Relaxed structures from a DFT study of interstitial O near the interface of amorphous HfO2 on monolayer MoS2

They can include metastable forms and reference structures, such as a clean host or a free molecule. Learned potentials proposed many of the starting structures, and made any amorphous part.

A periodic cell (H8Hf46Mo16O97S32, charge -1, net moment 1 μB), relaxed in r2SCAN+rVV10:
199
Lattice="12.6898 0 0 0 10.9897 0 0 0 19.6023" pbc="T T T"
S 1.127 1.262 1.515
S 4.297 1.267 1.515
S 7.461 1.27 1.516
S 10.64 1.271 1.523
S 2.703 4.001 1.516
S 5.878 4.011 1.501
S 9.056 4.011 1.501
S 12.238 4.006 1.496
S 1.132 6.768 1.488
S 4.285 6.772 1.509
S 7.474 6.772 1.501
S 10.646 6.761 1.477
S 2.722 9.523 1.505
S 5.881 9.516 1.538
S 9.05 9.521 1.541
S 12.24 9.523 1.489
Mo 5.885 5.847 3.049
Mo 9.059 5.85 3.045
Mo 12.237 5.849 3.041
Mo 1.133 8.595 3.05
Mo 10.661 8.587 3.044
Mo 12.236 0.345 3.071
Mo 2.709 0.354 3.079
Mo 5.881 0.355 3.085
Mo 9.047 0.363 3.078
Mo 1.124 3.093 3.078
Mo 4.299 3.1 3.07
Mo 7.467 3.105 3.062
Mo 10.648 3.115 3.068
Mo 2.712 5.844 3.056
Mo 4.296 8.597 3.076
Mo 7.46 8.588 3.076
S 1.116 1.258 4.634
S 4.295 1.272 4.637
S 7.461 1.282 4.64
S 10.641 1.278 4.63
S 2.721 4.021 4.629
S 5.886 4.027 4.614
S 9.055 4.033 4.617
S 12.234 4.042 4.616
S 1.133 6.761 4.608
S 4.304 6.754 4.61
S 7.473 6.753 4.611
S 10.647 6.758 4.597
S 2.706 9.504 4.631
S 5.881 9.506 4.648
S 9.065 9.486 4.596
S 12.242 9.491 4.599
H 9.001 10.157 6.698
H 11.283 7.456 7.045
O 2.48 2.013 7.177
H 9.102 3.452 7.171
O 12.13 2.605 7.312
O 11.994 10.7 7.276
O 12.18 7.537 7.391
O 9.229 10.822 7.356
Hf 10.798 1.218 7.54
H 6.373 5.481 7.475
O 1.642 4.814 7.604
O 6.736 6.378 7.59
O 3.678 6.729 7.561
O 5.396 3.945 7.769
O 9.027 2.853 7.932
O 4.355 9.851 7.855
O 1.963 9.821 8.017
Hf 3.668 4.839 8.216
Hf 3.142 0.558 8.344
O 5.21 1.149 8.271
Hf 1.112 2.893 8.312
O 11.119 4.996 8.408
Hf 0.026 9.321 8.445
O 7.601 9.065 8.483
Hf 0.174 5.875 8.589
Hf 6.643 2.638 8.666
Hf 3.328 8.261 8.693
Hf 6.014 10.284 8.904
O 1.355 7.559 9.077
O 7.556 0.74 9.254
O 1.105 1.188 9.327
Hf 7.256 7.147 9.286
O 10.549 0.756 9.442
O 9.162 6.472 9.445
O 10.751 8.906 9.417
Hf 9.144 10.125 9.423
O 3.08 3.266 9.488
O 7.523 4.444 9.552
O 5.337 8.163 9.611
Hf 9.653 4.438 9.657
O 0.787 4.319 9.996
O 3.678 5.706 10.059
O 3.231 0.231 10.35
O 12.218 6.61 10.436
O 0.505 9.745 10.386
O 5.999 2.598 10.524
O 11.237 3.251 10.59
O 3.103 8.322 10.838
O 5.86 10.683 10.835
O 8.49 8.613 10.857
O 8.676 2.723 10.988
Hf 10.263 7.42 10.967
O 6.565 6.328 11.072
Hf 1.223 0.556 11.218
Hf 0.937 7.953 11.216
O 8.944 0.012 11.326
Hf 10.414 1.616 11.31
Hf 2.835 4.124 11.312
O 10.313 5.39 11.412
Hf 4.654 6.957 11.382
Hf 7.181 1.164 11.486
Hf 6.839 4.259 11.523
Hf 12.252 4.762 11.659
O 1.547 5.676 11.932
Hf 4.114 10.264 11.911
O 1.87 2.36 12.056
O 4.858 4.559 12.114
O 11.686 8.341 12.144
O 12.119 0.808 12.265
O 5.322 8.666 12.461
O 2.147 10.346 12.544
Hf 8.326 9.402 12.791
O 6.908 2.586 12.981
O 8.214 4.826 12.954
O 9.361 7.487 12.992
O 1.515 8.015 13.085
O 4.662 0.58 13.207
O 7.24 0.011 13.254
O 9.864 1.737 13.264
O 12.447 3.641 13.325
O 3.8 6.706 13.255
O 2.815 4.154 13.552
O 12.248 6.222 13.641
O 10.002 9.935 13.597
Hf 1.83 6.191 14.005
Hf 1.453 2.674 14.113
O 6.069 6.129 14.14
Hf 11.111 8.018 14.105
Hf 11.196 0.49 14.204
Hf 8.646 3.164 14.17
Hf 4.654 4.679 14.364
Hf 8.116 6.353 14.366
Hf 5.152 7.991 14.369
O 7.324 8.377 14.399
Hf 1.617 9.558 14.427
O 12.274 9.728 14.626
O 1.842 0.62 14.723
Hf 6.013 0.92 14.656
O 4.877 2.678 14.935
O 3.514 9.083 14.913
O 10.051 6.202 15.11
Hf 11.671 4.862 15.162
O 12.571 1.835 15.34
O 10.34 3.377 15.285
O 1.044 4.61 15.277
O 7.809 1.819 15.357
O 1.301 7.614 15.409
O 7.864 4.551 15.474
O 3.359 5.836 15.51
O 5.711 10.021 15.467
O 10.04 8.666 15.871
O 10.265 0.712 15.98
O 2.471 2.689 16.066
O 5.309 4.642 16.442
O 7.894 6.937 16.424
O 5.256 7.732 16.431
O 11.988 6.57 16.486
Hf 7.127 8.833 16.599
O 1.646 9.749 16.704
Hf 1.435 0.795 16.762
O 8.117 10.536 16.831
O 5.925 1.264 16.943
Hf 4.442 2.645 16.912
Hf 3.928 9.567 16.879
Hf 11.423 2.204 17.032
O 12.03 4.138 17.097
Hf 10.098 6.981 17.148
Hf 1.419 4.077 17.247
O 3.422 0.59 17.33
Hf 7.968 1.576 17.341
Hf 7.291 5.027 17.349
Hf 0.829 7.764 17.289
Hf 10.416 10.088 17.329
Hf 3.917 6.107 17.417
O 12.112 0.255 17.576
O 1.7 5.998 17.866
O 3.107 8.006 17.852
O 0.744 2.316 18.006
O 9.678 2.739 17.977
O 3.419 4.1 18.039
O 9.195 5.397 18.031
O 11.621 8.477 18.01
O 7.085 3.24 18.123
H 9.57 3.727 18.09
O 5.729 9.549 18.101
O 8.877 8.483 18.173
H 5.937 10.464 18.342
O 5.792 6.073 18.512
O 9.175 0.258 18.56
H 6.006 6.833 19.064
H 8.784 8.673 19.116

A periodic cell (H8Hf46Mo16O97S32), relaxed in r2SCAN+rVV10:
199
Lattice="12.6898 0 0 0 10.9897 0 0 0 19.6023" pbc="T T T"
O 11.082 6.654 0.106
S 1.475 1.264 1.542
S 7.776 1.264 1.503
S 10.991 1.269 1.525
S 6.189 4.017 1.53
S 9.398 3.998 1.499
S 12.595 4.002 1.526
S 1.485 6.753 1.54
S 7.782 6.761 1.505
S 3.064 9.518 1.548
S 9.399 9.529 1.525
S 12.599 9.511 1.496
S 4.613 1.271 1.554
S 3.046 4.01 1.581
S 11.013 6.726 1.592
S 4.604 6.777 1.582
S 6.204 9.511 1.557
Mo 11.005 8.612 3.048
Mo 3.041 0.35 3.119
Mo 12.572 0.336 3.081
Mo 6.211 0.355 3.099
Mo 9.376 0.362 3.064
Mo 1.458 3.084 3.121
Mo 4.634 3.097 3.121
Mo 7.802 3.099 3.055
Mo 10.986 3.105 3.076
Mo 3.047 5.847 3.132
Mo 9.362 5.827 3.053
Mo 12.605 5.82 3.095
Mo 6.216 5.851 3.091
Mo 1.472 8.588 3.086
Mo 4.634 8.598 3.126
Mo 7.802 8.588 3.075
S 7.8 1.284 4.629
S 10.953 1.266 4.623
S 6.243 4.018 4.645
S 9.386 4.01 4.622
S 7.809 6.766 4.633
S 10.964 6.754 4.579
S 9.401 9.497 4.591
S 12.58 9.494 4.623
S 1.432 1.242 4.66
S 4.633 1.263 4.677
S 3.051 4.009 4.691
S 12.557 4.006 4.659
S 1.467 6.771 4.676
S 4.651 6.758 4.677
S 3.038 9.501 4.672
S 6.238 9.511 4.667
H 9.009 10.111 6.684
H 8.985 3.43 7.148
H 11.157 7.468 7.055
O 2.445 2.072 7.213
O 11.855 10.679 7.248
O 12.018 2.596 7.326
O 9.105 10.812 7.339
H 6.249 5.464 7.415
O 12.066 7.544 7.37
Hf 10.684 1.21 7.543
O 6.663 6.339 7.529
O 1.542 4.795 7.592
O 3.589 6.659 7.602
O 5.28 3.913 7.769
O 4.262 9.83 7.806
O 8.901 2.835 7.914
O 1.859 9.813 7.952
O 5.124 1.124 8.248
Hf 3.054 0.55 8.311
Hf 0.994 2.885 8.332
Hf 3.547 4.765 8.253
O 10.969 5.014 8.332
Hf 12.614 9.317 8.408
O 7.521 9.002 8.471
Hf 6.544 2.624 8.646
Hf 0.052 5.851 8.558
Hf 3.208 8.254 8.624
Hf 5.934 10.241 8.837
O 1.246 7.545 9.044
O 7.455 0.705 9.234
O 0.992 1.141 9.284
Hf 7.156 7.065 9.251
O 10.432 0.737 9.437
O 9.07 6.466 9.414
O 10.658 8.878 9.405
Hf 9.051 10.087 9.404
O 7.424 4.447 9.544
O 2.931 3.236 9.564
Hf 9.557 4.432 9.603
O 5.248 8.118 9.559
O 0.548 4.292 9.895
O 3.647 5.598 10.133
O 3.121 0.215 10.31
O 12.139 6.578 10.432
O 0.398 9.735 10.356
O 5.902 2.575 10.508
O 11.079 3.224 10.564
O 3.008 8.326 10.754
O 8.396 8.572 10.848
O 5.745 10.605 10.768
Hf 10.167 7.386 10.944
O 8.514 2.691 10.991
O 6.451 6.262 11.083
Hf 1.119 0.558 11.184
Hf 0.828 7.96 11.175
Hf 10.264 1.603 11.311
Hf 4.569 7.005 11.293
O 8.83 10.968 11.306
Hf 7.056 1.1 11.417
Hf 2.88 4.045 11.424
O 10.207 5.369 11.376
Hf 6.797 4.202 11.549
Hf 12.15 4.707 11.626
O 1.455 5.494 11.949
Hf 3.99 10.224 11.85
O 1.737 2.349 12.074
O 11.593 8.295 12.128
O 12.002 0.798 12.189
O 4.83 4.301 12.256
O 5.192 8.638 12.477
O 2.03 10.293 12.485
Hf 8.217 9.337 12.762
O 4.504 0.668 13.031
O 6.818 2.478 13.022
O 8.152 4.727 13.026
O 9.237 7.432 12.994
O 1.467 7.937 13.03
O 3.71 6.594 13.127
O 7.095 10.923 13.174
O 9.769 1.74 13.288
O 12.267 3.63 13.358
O 9.911 9.877 13.523
O 2.734 4.079 13.662
O 12.154 6.207 13.666
Hf 1.739 6.124 13.984
Hf 11.147 0.406 14.132
Hf 1.282 2.647 14.131
Hf 11.008 7.987 14.075
O 5.984 6.001 14.181
Hf 8.501 3.067 14.271
Hf 4.983 7.792 14.33
Hf 5.859 0.935 14.44
Hf 4.595 4.52 14.427
Hf 8.022 6.335 14.406
O 7.147 8.365 14.39
Hf 1.562 9.508 14.379
O 12.211 9.638 14.552
O 1.668 0.595 14.654
O 3.517 9.15 14.824
O 4.747 2.551 15.109
Hf 11.526 4.835 15.183
O 9.963 6.223 15.157
O 12.408 1.817 15.338
O 0.9 4.615 15.316
O 1.322 7.588 15.374
O 7.49 1.833 15.522
O 10.148 3.322 15.454
O 7.764 4.566 15.5
O 3.398 5.891 15.456
O 5.67 10.347 15.653
O 10.145 0.586 15.799
O 9.872 8.733 15.881
O 2.231 2.652 16.095
O 11.963 6.59 16.447
O 5.202 7.85 16.359
O 7.792 6.979 16.476
O 5.229 4.546 16.577
Hf 7.049 8.941 16.574
O 1.608 9.736 16.631
Hf 1.243 0.78 16.708
Hf 3.861 9.571 16.835
Hf 11.188 2.146 17.035
Hf 4.197 2.514 17.078
O 11.802 4.133 17.158
Hf 10.162 7.156 17.166
Hf 0.794 7.796 17.24
O 8.045 10.569 17.165
O 3.302 0.584 17.286
Hf 1.194 4.042 17.288
Hf 7.149 5.102 17.316
Hf 10.239 10.23 17.328
O 12.038 0.208 17.405
Hf 3.763 6.046 17.429
Hf 7.707 1.596 17.49
O 1.608 5.98 17.838
O 3.031 7.978 17.801
O 11.605 8.612 17.843
O 5.753 1.587 17.888
O 0.529 2.273 18.018
O 3.217 4.051 18.048
O 9.099 5.634 18.121
O 5.614 9.5 18.135
O 9.703 1.352 18.186
O 7.714 3.465 18.171
O 8.935 8.555 18.263
O 5.634 6.149 18.5
H 5.806 10.384 18.487
H 9.512 4.929 18.631
H 5.803 6.992 18.939
H 8.823 8.424 19.209

A periodic cell (H8Hf46Mo16O97S32, charge -2), relaxed in r2SCAN+rVV10:
199
Lattice="12.6898 0 0 0 10.9897 0 0 0 19.6023" pbc="T T T"
S 1.223 1.412 1.534
S 4.386 1.418 1.532
S 7.566 1.416 1.524
S 9.17 4.148 1.536
S 2.8 4.154 1.547
S 5.977 4.156 1.52
S 12.335 4.151 1.526
S 1.234 6.892 1.504
S 4.379 6.919 1.536
S 7.57 6.917 1.505
S 10.749 6.893 1.501
S 2.821 9.669 1.513
S 5.974 9.673 1.542
S 9.144 9.698 1.539
S 12.335 9.661 1.485
S 10.748 1.42 1.555
Mo 10.751 8.731 3.04
Mo 2.805 0.499 3.094
Mo 5.977 0.507 3.093
Mo 9.144 0.511 3.101
Mo 12.334 0.483 3.088
Mo 1.222 3.238 3.107
Mo 4.397 3.246 3.092
Mo 7.566 3.249 3.079
Mo 10.753 3.254 3.107
Mo 2.811 5.992 3.091
Mo 5.984 5.998 3.068
Mo 9.155 5.999 3.066
Mo 12.335 5.993 3.067
Mo 1.231 8.73 3.051
Mo 4.394 8.747 3.088
Mo 7.56 8.742 3.072
S 1.21 1.394 4.65
S 5.988 4.176 4.632
S 9.149 4.179 4.642
S 1.229 6.913 4.632
S 4.407 6.911 4.638
S 7.57 6.915 4.62
S 10.735 6.911 4.606
S 2.799 9.645 4.637
S 9.164 9.625 4.593
S 12.339 9.619 4.596
S 4.391 1.415 4.654
S 7.554 1.428 4.655
S 10.736 1.406 4.656
S 2.822 4.163 4.659
S 12.335 4.185 4.652
S 5.985 9.657 4.651
H 9.023 10.11 6.698
H 11.223 7.44 6.999
H 9.024 3.399 7.138
O 2.502 2.054 7.212
O 11.901 10.678 7.25
O 12.069 2.577 7.326
O 12.118 7.529 7.348
H 6.316 5.422 7.443
O 9.158 10.79 7.367
O 6.739 6.294 7.544
Hf 10.723 1.204 7.557
O 1.604 4.782 7.596
O 3.638 6.633 7.649
O 5.344 3.88 7.795
O 4.309 9.819 7.809
O 8.96 2.797 7.899
O 1.902 9.811 7.949
Hf 3.108 0.543 8.326
O 5.185 1.1 8.261
Hf 1.043 2.873 8.335
Hf 3.606 4.728 8.277
O 11.018 5.01 8.293
Hf 12.65 9.298 8.394
O 7.589 8.978 8.485
Hf 0.106 5.836 8.559
Hf 3.238 8.254 8.624
Hf 6.614 2.591 8.67
Hf 5.988 10.208 8.848
O 1.277 7.546 9.035
O 7.511 0.671 9.254
O 1.066 1.131 9.291
Hf 7.249 7.037 9.256
O 10.483 0.712 9.447
O 9.153 6.455 9.421
O 10.728 8.851 9.414
Hf 9.123 10.05 9.427
O 7.516 4.406 9.545
O 5.32 8.103 9.536
O 2.976 3.198 9.572
Hf 9.642 4.42 9.591
O 0.556 4.272 9.852
O 3.763 5.518 10.156
O 3.188 0.169 10.325
O 0.437 9.739 10.333
O 12.209 6.556 10.447
O 5.973 2.545 10.526
O 11.124 3.192 10.557
O 3.062 8.292 10.729
O 5.795 10.567 10.775
O 8.474 8.528 10.871
O 8.562 2.645 11.014
Hf 10.248 7.349 11.011
O 6.532 6.225 11.065
Hf 1.183 0.526 11.188
Hf 4.651 7 11.239
Hf 0.837 7.983 11.189
Hf 10.328 1.576 11.329
O 8.9 10.928 11.323
Hf 7.118 1.053 11.434
O 10.262 5.329 11.364
Hf 3.029 3.97 11.467
Hf 6.913 4.172 11.568
Hf 12.232 4.676 11.649
Hf 4.052 10.195 11.892
O 1.566 5.339 11.952
O 1.848 2.284 12.074
O 12.066 0.756 12.183
O 11.65 8.296 12.151
O 4.967 4.226 12.284
O 5.254 8.59 12.468
O 2.073 10.214 12.464
Hf 8.307 9.281 12.792
O 4.583 0.677 13.013
O 3.758 6.552 13.029
O 9.311 7.378 13.042
O 1.488 7.859 13.026
O 6.894 2.425 13.056
O 8.238 4.673 13.061
O 7.149 10.856 13.17
O 9.823 1.685 13.294
O 12.334 3.503 13.32
O 12.168 6.059 13.457
O 9.967 9.829 13.589
O 2.898 3.974 13.678
Hf 1.876 6.066 13.971
Hf 11.218 0.352 14.143
Hf 1.385 2.579 14.121
O 6.08 5.945 14.135
Hf 11.097 7.889 14.218
Hf 8.573 3.019 14.307
Hf 4.991 7.678 14.294
Hf 5.946 0.903 14.438
Hf 4.758 4.412 14.444
O 7.188 8.33 14.386
Hf 1.649 9.431 14.393
Hf 8.113 6.303 14.484
O 12.309 9.602 14.549
O 1.766 0.55 14.641
O 3.665 9.212 14.733
Hf 11.607 4.765 15.045
O 4.861 2.478 15.174
O 1.004 4.575 15.229
O 10.006 6.05 15.167
O 12.497 1.77 15.324
O 10.235 3.254 15.417
O 3.6 5.852 15.363
O 1.669 7.532 15.369
O 7.808 4.507 15.536
O 7.593 1.728 15.554
O 5.761 10.367 15.694
O 10.213 0.543 15.806
O 12.089 6.846 15.907
O 9.983 8.601 15.923
O 2.318 2.601 16.082
O 5.203 7.806 16.316
O 7.739 6.969 16.539
Hf 7.052 8.912 16.487
O 5.35 4.521 16.594
O 1.724 9.712 16.593
Hf 1.307 0.748 16.699
Hf 3.894 9.521 16.817
Hf 11.258 2.144 17.02
O 11.901 4.176 17.024
Hf 4.293 2.42 17.139
Hf 1.296 4.008 17.23
O 3.366 0.544 17.335
Hf 0.886 7.674 17.257
Hf 10.398 10.108 17.289
O 12.125 0.27 17.416
Hf 7.253 5.066 17.366
Hf 3.907 6.018 17.374
Hf 10.645 7.013 17.414
O 8.155 10.347 17.374
Hf 7.81 1.484 17.526
O 11.909 8.806 17.587
O 1.875 5.878 17.668
O 3.132 7.955 17.842
O 5.853 1.506 17.961
O 0.591 2.301 18.014
O 3.347 3.953 18.054
O 5.664 9.403 18.116
O 9.777 1.402 18.179
O 7.792 3.377 18.158
O 9.203 5.638 18.209
O 5.716 6.112 18.542
O 12.195 6.56 18.477
H 5.882 10.275 18.48
O 9.69 8.497 18.633
H 9.547 4.87 18.681
H 5.881 6.972 18.948
H 8.765 8.423 18.884

A periodic cell (H8Hf46Mo16O97S32, charge -2), relaxed in r2SCAN+rVV10:
199
Lattice="12.6898 0 0 0 10.9897 0 0 0 19.6023" pbc="T T T"
S 1.071 1.562 1.512
S 4.244 1.569 1.496
S 7.429 1.572 1.497
S 10.595 1.596 1.549
S 2.649 4.296 1.525
S 5.832 4.303 1.503
S 9.02 4.288 1.527
S 12.177 4.286 1.525
S 1.082 7.041 1.48
S 7.423 7.041 1.479
S 10.595 7.023 1.481
S 4.238 7.057 1.5
S 2.67 9.815 1.479
S 5.825 9.823 1.511
S 9.008 9.836 1.486
S 12.192 9.819 1.46
Mo 5.832 6.142 3.046
Mo 1.084 8.881 3.024
Mo 7.414 8.882 3.028
Mo 10.608 8.876 3.005
Mo 2.662 0.646 3.06
Mo 12.181 0.635 3.064
Mo 5.835 0.653 3.059
Mo 9.006 0.655 3.07
Mo 1.075 3.382 3.092
Mo 4.252 3.391 3.066
Mo 7.418 3.397 3.067
Mo 10.597 3.401 3.121
Mo 2.666 6.138 3.059
Mo 9.003 6.136 3.056
Mo 12.189 6.137 3.053
Mo 4.247 8.891 3.05
S 9.012 9.765 4.55
S 1.074 1.535 4.627
S 4.251 1.556 4.62
S 7.41 1.563 4.63
S 2.681 4.31 4.632
S 5.832 4.324 4.615
S 8.989 4.327 4.646
S 12.196 4.333 4.65
S 1.09 7.062 4.603
S 4.255 7.063 4.607
S 7.415 7.069 4.597
S 10.59 7.065 4.588
S 2.658 9.796 4.604
S 5.841 9.8 4.609
S 12.187 9.764 4.565
S 10.589 1.536 4.658
H 9.068 10.078 6.704
H 11.255 7.396 7.02
O 2.552 1.982 7.205
H 9.1 3.365 7.181
O 12.128 2.536 7.326
O 11.978 10.644 7.28
O 12.155 7.47 7.361
O 9.248 10.735 7.384
H 6.396 5.36 7.463
Hf 10.787 1.164 7.595
O 1.659 4.727 7.607
O 6.828 6.228 7.564
O 3.711 6.571 7.631
O 5.41 3.822 7.803
O 4.375 9.758 7.804
O 9.024 2.74 7.923
O 1.968 9.745 7.959
Hf 3.172 0.477 8.326
O 5.252 1.039 8.253
Hf 1.11 2.811 8.331
Hf 3.672 4.676 8.279
O 11.06 4.927 8.341
Hf 0.024 9.244 8.404
O 7.66 8.926 8.485
Hf 0.147 5.768 8.56
Hf 3.312 8.188 8.617
Hf 6.678 2.528 8.677
Hf 6.057 10.153 8.843
O 1.341 7.474 9.026
O 7.586 0.618 9.258
O 1.118 1.078 9.3
Hf 7.303 6.993 9.276
O 10.789 8.796 9.424
Hf 9.187 10.001 9.44
O 10.553 0.668 9.486
O 9.199 6.374 9.465
O 5.385 8.048 9.53
O 3.034 3.144 9.568
O 7.571 4.322 9.574
Hf 9.691 4.338 9.652
O 0.618 4.207 9.864
O 3.816 5.47 10.15
O 3.261 0.134 10.321
O 0.507 9.678 10.344
O 12.26 6.494 10.441
O 6.033 2.473 10.534
O 11.196 3.12 10.62
O 3.128 8.236 10.716
O 5.875 10.523 10.766
O 8.533 8.479 10.877
Hf 10.304 7.292 11.012
O 8.645 2.586 11.051
O 6.571 6.159 11.073
Hf 1.24 0.487 11.2
Hf 0.92 7.905 11.161
Hf 4.695 6.944 11.261
O 8.971 10.868 11.342
Hf 10.401 1.496 11.398
O 10.339 5.273 11.406
Hf 7.187 1.002 11.457
Hf 3.058 3.923 11.459
Hf 6.933 4.102 11.583
Hf 12.299 4.622 11.648
O 1.621 5.343 11.927
Hf 4.15 10.161 11.886
O 1.899 2.246 12.087
O 11.728 8.231 12.149
O 12.147 0.707 12.265
O 4.983 4.156 12.288
O 5.365 8.549 12.417
O 2.172 10.199 12.442
Hf 8.385 9.248 12.804
O 4.684 0.632 13.009
O 9.399 7.337 13.033
O 1.63 7.825 12.974
O 6.962 2.379 13.056
O 8.272 4.637 13.061
O 3.87 6.491 13.078
O 7.223 10.818 13.198
O 12.422 3.491 13.348
O 9.856 1.56 13.361
O 12.268 6.056 13.519
O 10.041 9.784 13.645
O 2.873 3.977 13.681
Hf 1.903 6.039 13.956
Hf 1.417 2.53 14.159
O 6.125 5.892 14.168
Hf 11.177 7.888 14.175
Hf 11.274 0.325 14.258
Hf 8.62 3.008 14.335
Hf 5.18 7.712 14.29
Hf 1.771 9.403 14.325
Hf 8.141 6.244 14.444
O 7.302 8.276 14.359
Hf 6.019 0.894 14.472
Hf 4.716 4.446 14.452
O 12.405 9.551 14.495
O 1.83 0.516 14.626
O 3.799 9.169 14.645
O 4.868 2.476 15.133
Hf 11.677 4.728 15.07
O 10.044 6.004 15.145
O 10.354 3.239 15.277
O 1.036 4.554 15.302
O 1.542 7.522 15.317
O 12.551 1.689 15.403
O 3.524 5.874 15.406
O 7.631 1.744 15.571
O 7.817 4.453 15.583
O 5.931 10.335 15.722
O 9.921 8.608 15.946
O 12.005 6.904 16.027
O 10.443 0.444 16.062
O 2.33 2.582 16.115
O 5.414 7.857 16.278
O 2.051 9.618 16.426
O 7.917 6.921 16.476
O 5.218 4.513 16.565
Hf 7.349 8.969 16.614
Hf 1.392 0.604 16.681
Hf 4.113 9.5 16.759
Hf 4.284 2.475 17.103
O 11.893 4.201 17.102
Hf 10.186 6.938 17.115
Hf 0.83 7.914 17.144
Hf 11.175 2.103 17.173
O 12.623 10.17 17.235
O 3.41 0.526 17.282
Hf 1.241 3.955 17.275
Hf 7.106 5.078 17.383
Hf 3.748 5.999 17.41
O 8.233 10.639 17.422
Hf 7.758 1.652 17.575
Hf 10.612 9.998 17.576
O 1.585 5.993 17.704
O 5.774 1.444 17.827
O 9.444 2.704 17.841
O 3.221 7.94 17.791
O 0.53 2.101 17.944
O 3.221 4.022 18.081
O 9.175 5.387 18.11
H 9.469 4.443 18.19
O 11.605 8.022 18.175
O 5.88 9.299 18.154
O 9.005 8.393 18.261
O 7.123 3.5 18.413
O 5.605 6.232 18.481
O 10.836 0.62 18.609
H 6.095 10.12 18.619
H 5.731 7.178 18.657
H 8.78 8.222 19.181
